First-principles data

DFT-HSE06 predicts that orthorhombic LaTaN2O (Fmmm, no. 69) (-0.75% isotropic strain within the (001) plane) has a mean atomic volume of 12.9 Å3/atom.

DFT-PBEsol gives CsKRhF6 (P3m1) (+3% shear strain between [0001] and [1-100]) a net spin moment of 0.11 μB per atom.

PBEsol+DMFT predicts that rhombohedral TlCrF6 (R-3, no. 148) has a largest lasting magnetic moment of any d shell in the paramagnetic regime of 2.926 μ_B and a largest unscreened (instantaneous) d-shell local moment of 3.018 μ_B.

OFR2 predicts that orthorhombic RuPdNi2B2 (Fmm2, no. 42) (remark: doubtful: the average over energy may be far from the value at the Fermi level itself, and can even change the other way) has a D(E) averaged from about 0.2 eV below to about 0.2 eV above EF of 0.525 states/eV per atom.